Calculations on cesium uranium oxide (CsU$_{2}$O$_{6}$) (Imma) with r²SCAN+U yield a formation energy of -3.19 eV/atom. As measured, Cs2U4O12 (phase not stated) has a formation enthalpy of -5571.8 kJ/mol (298.15 K).